Calculated properties

At the r2SCAN shifted to the HSE06 gap level, Fr2DyAgF6 [Fm-3m] shows a threshold energy for direct absorption of 10 per micrometer of 7.91 eV, an α_dir(589 nm) of 0.00 per μm and a η_max of an ideal 0.5 μm thick solar cell (direct transitions only) of 0.0 %.

At the r2SCAN level, orthorhombic Ti3VN4 [Cmmm] shows a normalized volume derivative of the magnetic moment, (V/M)(dM/dV) of 1.68 and a bulk modulus of 282 GPa.

At the r2SCAN level, the 119Sn nuclear gamma resonance (NGR) spectrum of hexagonal LaRh3Sn2 [P6mm] shows a Sn isomer shift relative to CaSnO3 or SnO2 of 1.58 mm/s, a Mössbauer quadrupole splitting of tin of 1.48 mm/s, a principal EFG component Vzz at the Sn site of -17.9 ×10²¹ V/m² and an asymmetry parameter η of the Sn EFG tensor of 0.00.

At the r2SCAN level, orthorhombic MoRuP [Pnma] shows a magnitude of the Ru quadrupole coupling constant of 14.5 MHz, a highest pure quadrupole resonance frequency of ruthenium of 3.90 MHz, a principal EFG component Vzz at the P site of -1.38 ×10²¹ V/m² and an asymmetry parameter η of the P EFG tensor of 0.87.